DFT results

When Al4Ni2CoCu (space group Pmmm) is calculated with DFT (PBEsol), the volume per atom is 12 A^3/atom. We ran PET-MAD-S 1.6 (machine-learned potential) on InPdY (space group F-43m) (remark: without LO-TO splitting) and found that its highest Γ-point phonon frequency is 158 1/cm. When TaNbVN3 (space group Pm) is calculated with r2SCAN meta-GGA, the D(E) averaged from about 0.4 eV below to about 0.4 eV above EF is 0.112 states/eV per atom. We ran PBE+D3(BJ) on MgSiO3 (space group R32) and found that its CBM effective mass is 0.38 m_e. We ran PBE+D3(BJ) on K6ZnSe4 (space group P63mc) (at 1.5 GPa) and found that its computed bandgap energy is 1.8 eV. When MnLiF3 (space group P6_322) is calculated with PBE+U (remark: not the ground state; doubtful: it includes the strain energy of another functional's geometry), the relative energy vs. the Pccn polymorph is 4.05 meV/atom. We ran AIREBO (force field) on cubic diamond (C) ((001) in-plane biaxial strain of +2%) (remark: without LO-TO splitting) and found that its highest Γ-point phonon frequency is 1589 1/cm. Experimentally, unstrained C (diamond, Fd-3m) has a highest zone-centre phonon of 1332 cm⁻¹ (single crystal, Raman). When GeSi2O6 (space group C222) is calculated with DFT (PBE), the computed bandgap energy is 4.3 eV. When PdNiGe2 (space group Pmc21) (-3% biaxial strain in the (001) plane) is calculated with r2SCAN meta-GGA, the volume per atom is 14 A^3/atom. When AlGa2PAs2 (space group P3m1) is calculated with DFT-LDA, the C13 is 38.15 GPa, the C33 is 159.7 GPa, the C44 is 41.86 GPa, the isotropic Poisson ratio (VRH) is 0.249, the empirical-model Hv is 7.183 GPa and the polycrystalline longitudinal elastic wave velocity vl is 5.637 km s⁻¹. We ran DFT (PBEsol) on a two-dimensional crystal of TaCrSe4 (uniaxial Δa/a0 = +1.6%, with a the shortest lattice vector) and found that its total magnetic moment per atom is 0.4 μB/atom. We ran PET-OMat-S (machine-learned potential) on Fe3Hf (space group R-3m) and found that its volume per atom is 14 A^3/atom.